Simulation summary

crystal, symmetry, case, functional, remark, result
antipolar orthorhombic (Pbca) ZrO2, -, "clamped to the polar phase's (001) plane at 0% biaxial strain, in its own lowest orientation", r²SCAN, not checked against measurements, computed band gap 4.35 eV
"Ti(NMe2)4 adsorbed on Ru(0001), with a full layer of H in fcc hollows", -, "coverage 0.99 per nm², intact", vdW-DF2, "not checked against measurements; at best metastable, as a reacted form is lower in r2SCAN+rVV10", adsorption energy (negative if bound) -0.74 eV
atomic H adsorbed on α-cristobalite SiO2(101) with 4.9 F per nm², -, coverage 0.61 per nm², r²SCAN+rVV10, -, deformation energy of the surface 0.00 eV; interaction energy of the deformed adsorbate and surface -0.08 eV; nonlocal dispersion term of the adsorption energy -0.03 eV; zero-point energy change on adsorption 0.03 eV; highest harmonic wavenumber of the adsorbate 196 cm-1
CH3NCH2 adsorbed on the Si-terminated (10-11) surface of hexagonal MoSi2, -, -, r²SCAN+rVV10//rev-vdW-DF2, the same calculation in rev-vdW-DF2 missed its lab check, "adsorption energy (negative if bound) -2.22 eV; formation energy (against CH4(g), NH3(g) and H2(g)) 1.27 eV"
wurtzite-type Al0.67Sc0.33N(0001) capacitor with V-terminated VN(111) electrodes at zero bias, -, "monodomain ordered-alloy ferroelectric (zigzag minority-cation chains) 8 cation layers thick, B1 VN constrained to its in-plane lattice, abrupt interfaces", HSE06 band edges on the r²SCAN+rVV10 line-up, this method missed its lab check; an electrode reconstructed, electron barrier (interface that the polarization points away from) 1.11 eV; electron barrier (interface that the polarization points toward) 1.91 eV; hole barrier (interface that the polarization points away from) 3.12 eV; hole barrier (interface that the polarization points toward) 2.32 eV
chlorine-passivated silicon (001) 2×1 surface at +1.5% strain parallel to the surface, -, "reaction H2(g) + Cl* → H* + HCl(g) (exchange with a surface group; the two bonds swap partners) at a surface Si atom, 2.44 nm² simulation cell", ωB97M-V//r²SCAN+rVV10, not checked against measurements, activation barrier (from the adsorbed state) 2.01 eV; transition-state energy (relative to the separated reactants) 1.98 eV; reverse barrier (from the adsorbed products) 1.37 eV
gas-phase reaction SiH2 → SiH + H, -, -, a collision-limit estimate on ωB97M-V//PBE0-D3(BJ), not checked against measurements, log10 of an upper bound on the high-pressure rate constant in s⁻¹ (200 °C) -19.6; log10 of an upper bound on the high-pressure rate constant in s⁻¹ (300 °C) -13.4; log10 of an upper bound on the high-pressure rate constant in s⁻¹ (400 °C) -9.0
bare W(110) surface, -, "reaction HfCp(NMe2)3 → Hf(C5H5)(NMe2)2* + NMe2* (HfCp(NMe2)3 = (cyclopentadienyl)tris(dimethylamido)hafnium) at a full inhibitor layer of HCOOH (bound by HCOOH → CHO2* + ½ H2; 7.4 per nm²), less one molecule per cell,, 1.48 nm² periodic slab, gas held at 10 Pa", transition-state theory on optB88-vdW//r²SCAN+rVV10, "not checked against measurements; from a constrained structure, not a true saddle; the final products' energy is unknown; the inhibitors move aside, over an unknown barrier; with estimated vibrations", "log10 of the net rate per site in s⁻¹, ignoring competing reactions (150 °C) -38.9; log10 of the net rate per site in s⁻¹, ignoring competing reactions (250 °C) -32.8; log10 of the net rate per site in s⁻¹, ignoring competing reactions (350 °C) -28.7"
Co(s), P63/mmc, etch reaction Co(s) + Htfac(g) → Co(tfac)(g) + 0.5 H2(g) (tfac = trifluoroacetylacetonate), RPBE//r²SCAN+rVV10, only r2SCAN+rVV10 has a lab check's verdict, overall reaction energy per atom removed 2.58 eV
polar orthorhombic (Pca21) ZrO2 with uncompensated vacancies on 1.56% of the O sites, -, "(111) film at -2% biaxial strain, Zr32O63 cell", r²SCAN+rVV10, -, mean Born effective charge of Zr 5.33 e; mean Born effective charge of O -2.71 e
elementary step AlH2(N(CH3)3)* → AlH(N(CH3)3)* + H* over the Al/Rh-terminated RhAl(110) slab, -, -, RPBE//rev-vdW-DF2, -, activation barrier from the adsorbed reactant 0.07 eV
reaction SiHCl(g) + e⁻ → SiCl⁻(g) + H(g), -, -, ωB97M-V//ωB97X-D3(BJ), not checked against measurements, thermochemical threshold energy at 0 K 2.03 eV